Q: What does DFT (r2SCAN) give for Bi₃Cd₄Cs (P4/mmm)?
A: The volume is 34 A^3/atom.

Task: estimate the r2SCAN+U result for LiBiFe2O6 (Fdd2).
Answer: D_calc 5.97 g/cm^3

Q: What does DFT (r2SCAN) give for Ag₁₃In₂Sr₃ (Cmmm)?
A: The theoretical energy gap is 0.0 eV.

Q: What does DFT (r2SCAN) give for In₂ScTi (P4/mmm)?
A: The shear modulus G is 54 GPa and the modulus of elasticity in tension is 133 GPa.

Q: What does r2SCANh give for F₇GeLiMn (P3)?
A: The E_g (r2SCANh) is 3.89 eV and the E_g,dir − E_g (r2SCANh) is 0.21 eV.

Task: estimate the DFT (r2SCAN) result for Re₅S₂Ta₈W₃ (P4mm).
Answer: formation energy from the elements -0.5 eV/atom

Q: What does r2SCAN+rVV10 give for AlF₆Gd (R3̄)?
A: The net magnetization is 0.9 μ_B/atom.

Q: What does r2SCAN+rVV10 give for Sc2O(OH)2Br2·H2O (P-1)?
A: The theoretical energy gap is 4.4 eV.